Computed values

With r2SCAN+rVV10, we obtain for a top Hf atom (originally bonded to 5 O) carrying 2 tfac (the surface has 2 H on its O atoms; tfac = trifluoroacetylacetonate) on bare amorphous HfO2 (1.19 nm² cell) (remark: a state may be metastable; crowded by its periodic images; one patch of a glass that a learned potential made) a Bader charge q of the hafnium atom of 2.77 e, a Σq_Bader over the ligands of -1.55 e, a displacement of the Hf atom away from the surface of 0.28 angstrom, a smallest bond length linking the hafnium atom to the surface of 2.07 angstrom and a number of bonds anchoring the hafnium atom to the surface that remain of 5.